{"formula": "V4FeW3", "sg": "Im-3m, cubic", "xc": "HISS", "calculated band gap Eg [eV]": 0.00}
{"formula": "LaZrCo2Si2", "sg": "P-3m1, trigonal", "case": "(0001) biaxial strain, ε = -1%", "xc": "HSE12s+SOC", "calculated band gap Eg [eV]": 0.00}